DFT results

tetragonal KCuNbN₂ (P4̄m2) ((100)-plane biaxial strain: +1.6%, cell clamped out of plane) was studied in GGA-PBEsol, where its near-Fermi-level density of states (DOS, window half-width ≈ 0.2 eV) equals 0.559 states/eV per atom, its total energy per atom referenced to zero strain equals 3.553 meV per atom and its mean in-plane normal stress in the tension-positive convention equals 2.143 GPa.
Within PET-OMat-S (machine-learned potential), Ta3NbN4 (C2/m) is found to have an incompressibility of 344 GPa.